DFT results

compound & system & theory & remark & result \\
\hline
free pair of neutral beryllium and phosphorus atoms & lowest-lying state found, central collision (b = 0), energy in the centre-of-mass frame & scalar-relativistic MP2 & not checked against measurements & distance of closest approach (at 1 eV) 1.524 Å; distance of closest approach (at 3 eV) 1.417 Å; distance of closest approach (at 10 eV) 1.197 Å; distance of closest approach (at 30 eV) 0.923 Å; distance of closest approach (at 100 eV) 0.627 Å; distance of closest approach (at 300 eV) 0.429 Å \\
an isolated pair of neutral Sc and In atoms & lowest electronic state found, head-on collision, by centre-of-mass energy & scalar-relativistic CCSD(T) & not checked against measurements; less sure, as one determinant describes the pair poorly & distance of closest approach (at 3 eV) 2.034 Å \\
free pair of neutral sulfur and bromine atoms & lowest-lying state found, central collision (b = 0), energy in the centre-of-mass frame & scalar-relativistic r2SCAN & not checked against measurements & distance of closest approach (at 1 eV) 1.683 Å; distance of closest approach (at 3 eV) 1.616 Å; distance of closest approach (at 10 eV) 1.471 Å; distance of closest approach (at 30 eV) 1.277 Å; distance of closest approach (at 100 eV) 1.013 Å; distance of closest approach (at 300 eV) 0.747 Å \\
free pair of neutral carbon and tin atoms & lowest-lying state found, central collision (b = 0), energy in the centre-of-mass frame & scalar-relativistic ωB97M-V & not checked against measurements & distance of closest approach (at 1000 eV) 0.4254 Å; distance of closest approach (at 3000 eV) 0.2712 Å \\
free pair of neutral fluorine and zinc atoms & lowest-lying state found, central collision (b = 0), energy in the centre-of-mass frame & scalar-relativistic CCSD(T) & not checked against measurements & distance of closest approach (at 1 eV) 1.372 Å; distance of closest approach (at 3 eV) 1.314 Å; distance of closest approach (at 10 eV) 1.192 Å; distance of closest approach (at 30 eV) 1.030 Å; distance of closest approach (at 100 eV) 0.808 Å; distance of closest approach (at 300 eV) 0.593 Å \\
free pair of neutral helium and neon atoms & lowest-lying state found, central collision (b = 0), energy in the centre-of-mass frame & scalar-relativistic LDA & the same calculation in r2SCAN missed its lab check on noble gases' repulsion below 80 eV & distance of closest approach (at 1000 eV) 0.1389 Å; distance of closest approach (at 3000 eV) 0.0653 Å \\
free pair of neutral cesium and mercury atoms & lowest-lying state found, central collision (b = 0), energy in the centre-of-mass frame & scalar-relativistic MP2 & not checked against measurements & distance of closest approach (at 1 eV) 2.792 Å; distance of closest approach (at 3 eV) 2.399 Å; distance of closest approach (at 10 eV) 1.974 Å; distance of closest approach (at 30 eV) 1.638 Å; distance of closest approach (at 100 eV) 1.314 Å; distance of closest approach (at 300 eV) 1.051 Å \\
an isolated pair of neutral K and Hf atoms & lowest electronic state found, head-on collision, by centre-of-mass energy & scalar-relativistic PBE0 & not checked against measurements & distance of closest approach (at 300 eV) 0.836 Å; distance of closest approach (at 1000 eV) 0.599 Å; distance of closest approach (at 3000 eV) 0.4261 Å \\
free pair of neutral bromine and strontium atoms & lowest-lying state found, central collision (b = 0), energy in the centre-of-mass frame & scalar-relativistic LDA & not checked against measurements & distance of closest approach (at 1 eV) 1.965 Å; distance of closest approach (at 3 eV) 1.888 Å; distance of closest approach (at 10 eV) 1.714 Å; distance of closest approach (at 30 eV) 1.468 Å; distance of closest approach (at 100 eV) 1.147 Å; distance of closest approach (at 300 eV) 0.871 Å \\
free pair of neutral zinc and iodine atoms & lowest-lying state found, central collision (b = 0), energy in the centre-of-mass frame & scalar-relativistic LDA & not checked against measurements & distance of closest approach (at 1 eV) 1.908 Å; distance of closest approach (at 3 eV) 1.805 Å; distance of closest approach (at 10 eV) 1.612 Å; distance of closest approach (at 30 eV) 1.381 Å; distance of closest approach (at 100 eV) 1.110 Å; distance of closest approach (at 300 eV) 0.882 Å \\
free pair of neutral krypton and mercury atoms & lowest-lying state found, central collision (b = 0), energy in the centre-of-mass frame & scalar-relativistic ωB97M-V & not checked against measurements & distance of closest approach (at 1000 eV) 0.713 Å; distance of closest approach (at 3000 eV) 0.519 Å \\
an isolated pair of neutral Be and F atoms & lowest electronic state found, head-on collision, by centre-of-mass energy & scalar-relativistic LDA & not checked against measurements & distance of closest approach (at 1000 eV) 0.1891 Å; distance of closest approach (at 3000 eV) 0.0983 Å \\
free pair of neutral selenium and thallium atoms & lowest-lying state found, central collision (b = 0), energy in the centre-of-mass frame & scalar-relativistic ωB97M-V & not checked against measurements; lacks spin-orbit coupling, which matters here & distance of closest approach (at 1 eV) 1.927 Å; distance of closest approach (at 3 eV) 1.843 Å; distance of closest approach (at 10 eV) 1.672 Å; distance of closest approach (at 30 eV) 1.454 Å; distance of closest approach (at 100 eV) 1.185 Å \\
free pair of neutral molybdenum and hafnium atoms & lowest-lying state found, central collision (b = 0), energy in the centre-of-mass frame & scalar-relativistic LDA & not checked against measurements; lacks spin-orbit coupling, which matters here & distance of closest approach (at 1 eV) 1.669 Å; distance of closest approach (at 3 eV) 1.620 Å; distance of closest approach (at 10 eV) 1.508 Å; distance of closest approach (at 30 eV) 1.352 Å; distance of closest approach (at 100 eV) 1.137 Å \\
free pair of neutral sodium and lanthanum atoms & lowest-lying state found, central collision (b = 0), energy in the centre-of-mass frame & scalar-relativistic PBE0 & not checked against measurements & distance of closest approach (at 1 eV) 2.329 Å; distance of closest approach (at 3 eV) 2.043 Å; distance of closest approach (at 10 eV) 1.701 Å; distance of closest approach (at 30 eV) 1.371 Å; distance of closest approach (at 100 eV) 1.010 Å; distance of closest approach (at 300 eV) 0.762 Å \\
free pair of neutral chromium and mercury atoms & lowest-lying state found, central collision (b = 0), energy in the centre-of-mass frame & scalar-relativistic LDA & not checked against measurements & distance of closest approach (at 1 eV) 2.101 Å; distance of closest approach (at 3 eV) 1.934 Å; distance of closest approach (at 10 eV) 1.686 Å; distance of closest approach (at 30 eV) 1.421 Å; distance of closest approach (at 100 eV) 1.120 Å; distance of closest approach (at 300 eV) 0.876 Å \\
free pair of neutral neon and mercury atoms & lowest-lying state found, central collision (b = 0), energy in the centre-of-mass frame & scalar-relativistic ωB97M-V & not checked against measurements & distance of closest approach (at 1000 eV) 0.534 Å; distance of closest approach (at 3000 eV) 0.364 Å \\
an isolated pair of neutral I and Hf atoms & lowest electronic state found, head-on collision, by centre-of-mass energy & scalar-relativistic CCSD(T) & not checked against measurements; lacks spin-orbit coupling, which matters here & distance of closest approach (at 30 eV) 1.578 Å; distance of closest approach (at 100 eV) 1.270 Å \\
free pair of neutral phosphorus and gallium atoms & lowest-lying state found, central collision (b = 0), energy in the centre-of-mass frame & scalar-relativistic CCSD(T) & not checked against measurements & distance of closest approach (at 1 eV) 1.705 Å; distance of closest approach (at 3 eV) 1.602 Å; distance of closest approach (at 10 eV) 1.416 Å; distance of closest approach (at 30 eV) 1.184 Å; distance of closest approach (at 100 eV) 0.908 Å; distance of closest approach (at 300 eV) 0.694 Å \\
free pair of neutral lithium and yttrium atoms & lowest-lying state found, central collision (b = 0), energy in the centre-of-mass frame & scalar-relativistic MP2 & not checked against measurements; less sure, as one determinant describes the pair poorly & distance of closest approach (at 3 eV) 1.692 Å; distance of closest approach (at 10 eV) 1.314 Å \\
an isolated pair of neutral Si and Rh atoms & lowest electronic state found, head-on collision, by centre-of-mass energy & scalar-relativistic ωB97M-V & not checked against measurements & distance of closest approach (at 1 eV) 1.577 Å; distance of closest approach (at 3 eV) 1.522 Å; distance of closest approach (at 10 eV) 1.397 Å; distance of closest approach (at 30 eV) 1.221 Å; distance of closest approach (at 100 eV) 0.993 Å; distance of closest approach (at 300 eV) 0.765 Å \\
an isolated pair of neutral H and N atoms & lowest electronic state found, head-on collision, by centre-of-mass energy & scalar-relativistic PBE0 & not checked against measurements & distance of closest approach (at 1 eV) 0.706 Å; distance of closest approach (at 3 eV) 0.664 Å; distance of closest approach (at 10 eV) 0.573 Å; distance of closest approach (at 30 eV) 0.4489 Å; distance of closest approach (at 100 eV) 0.293 Å; distance of closest approach (at 300 eV) 0.1625 Å \\
isolated neutral Ge–Ge atom pair & lowest-lying state found, central collision (b = 0), energy in the centre-of-mass frame & scalar-relativistic r2SCAN & not checked against measurements & distance of closest approach (at 1000 eV) 0.581 Å; distance of closest approach (at 3000 eV) 0.4047 Å \\
free pair of neutral iridium and mercury atoms & lowest-lying state found, central collision (b = 0), energy in the centre-of-mass frame & scalar-relativistic Hartree-Fock & not checked against measurements & distance of closest approach (at 300 eV) 1.035 Å; distance of closest approach (at 1000 eV) 0.789 Å; distance of closest approach (at 3000 eV) 0.594 Å \\